DFT results

crystal & space group & theory & mean distance from Y to its 8 nearest neighbours [Å] \\
\hline
Ga$_6$Sc$_4$Y$_2$La$_3$ & F222, #22 & r²SCAN & 3.077 \\